DFT results

DFT-r2SCAN gives a freestanding 1.1-nm-thick (100)-oriented thin film of intermetallic CuAl2 (I4/mcm, No. 140) (11-layer slab, Al-terminated on both sides, outermost Al–Al interlayer spacing 1.09 Å before relaxation, ordered F adlayer on the top surface at 3.5 atoms/nm²) (remark: not checked against measurements; partly reconstructed from the ideal cut) an adsorption energy per F atom relative to ½ F2 (negative = bound, no ZPE) of -4.73 eV.